Within harmonic transition-state theory on optB88-vdW//rev-vdW-DF2, Al(CH3)3* → Al(CH3)2* + CH3* on Ru(10-15) precovered with 5.9 Al atoms/nm² (lateral cell area: 1.35 nm²) (remark: the same calculation in rev-vdW-DF2 missed its lab check on clean surfaces' barriers; no saddle, as the path falls straight to the products; may be too fast, as any rise to the separated fragments isn't counted; further bonds break past the saddle) is found to have a log10 of the reactive sticking probability at 300 °C of 0.0.
N2H4(ad) → NH2NH(ad) + H(ad) on Cp/Mo(321) (Cp precoverage 2.4 × 10¹⁴ cm⁻²) (lateral cell area: 1.67 nm²) was studied in harmonic transition-state theory on r2SCAN+rVV10//rev-vdW-DF2 (remark: the same calculation in rev-vdW-DF2 missed its lab check on clean surfaces' barriers; the layer has a lower arrangement that the search missed; any barrier to entering the layer is left out), where its log10 of the reactive sticking probability at 300 °C, assuming no blocking by the layer equals 0.0.